Calculated properties

Task: estimate the mBEEF result for the (100) surface of Pd3Ag8 [C2/m] (8.6 Å film).
Answer: vacuum work function 4.3 eV

Task: estimate the optB86b-vdW result for a 2D slab of monoclinic BiTeSe4 [#10] (2-layer stack).
Answer: vacuum work function 5.8 eV

Q: What does LDA give for the NiAs-type palladium monotelluride (11-20) surface (10.4-Å-thick slab)?
A: The vacuum work function is 4.9 eV.

Task: estimate the r²SCAN+SOC result for the hexagonal PtSrAs (11-20) surface [#187] (10.6-Å-thick slab).
Answer: vacuum work function 3.7 eV

Task: estimate the PBEsol result for the trigonal RhCsSe2 (11-20) surface [#164] (5.8-Å-thick slab).
Answer: vacuum work function 3.2 eV

Q: What does r²SCAN+SOC give for the tetragonal Pt8Ir (100) surface [#139] (8.3-Å-thick slab)?
A: The vacuum work function is 5.4 eV.

Task: estimate the HSE06 result for the monoclinic Sn4Ag3 (001) surface [#12] (5.5-Å-thick slab).
Answer: vacuum work function 4.3 eV

Q: What does HSEsol give for a thin film exposing the (101) face of Pd4Si (roughly 9 Å in thickness, outermost Pd sites occupied by Au)?
A: The vacuum work function is 4.9 eV.

Q: What does HSE06+D3(BJ) give for a 2D slab of trigonal NiFeTe [#164] (thickness 1 layer) (remark: doubtful)?
A: The vacuum work function is 4.5 eV.

Task: estimate the r2SCAN result for the tetragonal AlInTi2 (110) surface [#123] (6.1-Å-thick slab).
Answer: vacuum work function 4.2 eV

Q: What does EV93 give for the monoclinic AlPt6Y2 (001) surface [#12] (18.0-Å-thick slab)?
A: The vacuum work function is 4.0 eV.

Task: estimate the HSE06 result for a thin film exposing the (0001) face of Ag3Au2 (t_film ≈ 12 Å, surface ∥ parent {111}_cubic, outermost Ag → Pd) (remark: doubtful).
Answer: vacuum work function 5.2 eV

Task: estimate the HSEsol result for a sheet of InSb2Se [R3m] (1 layer) (remark: doubtful).
Answer: vacuum work function 5.6 eV

Q: What does PBEsol give for the tetragonal AlFe2 (001) surface [#141] (5.6-Å-thick slab)?
A: The vacuum work function is 4.5 eV.

Task: estimate the PBEsol result for the hexagonal Bi3Au2 (0001) surface [#194] (13.3-Å-thick slab).
Answer: vacuum work function 4.2 eV

Task: estimate the HSE06 result for the tetragonal CuNiZr4 (100) surface [#97] (9.8-Å-thick slab).
Answer: vacuum work function 3.1 eV

Task: estimate the optB88-vdW result for a (100) film of Ca2MgPt2 (about 9 Å thick).
Answer: vacuum work function 2.7 eV

Task: estimate the PBEsol result for the tetragonal GaCuPd (100) surface [#107] (4.6-Å-thick slab).
Answer: vacuum work function 4.7 eV

Task: estimate the r²SCAN+D3(BJ)-ATM result for the triclinic In5ZnMg4 (100) surface [#2] (10.1-Å-thick slab).
Answer: vacuum work function 3.8 eV

Q: What does WC give for the trigonal Hf3Sc2N4 (10-10) surface [#164] (11.0-Å-thick slab)?
A: The vacuum work function is 3.1 eV.

Q: What does r²SCAN+SOC give for the tetragonal Mo8Ta (100) surface [#139] (9.4-Å-thick slab)?
A: The vacuum work function is 3.9 eV.

Task: estimate the r²SCAN+SOC result for the tetragonal Al4Mo (100) surface [#87] (9.8-Å-thick slab).
Answer: vacuum work function 4.7 eV

Task: estimate the PBEsol result for a (001) film of WNiSi (about 10 Å thick (on the ordered crystal's own axes)).
Answer: vacuum work function 4.6 eV

Task: estimate the MS-PBEl result for the tetragonal Ba2O (100) surface [#129] (5.1-Å-thick slab).
Answer: vacuum work function 2.0 eV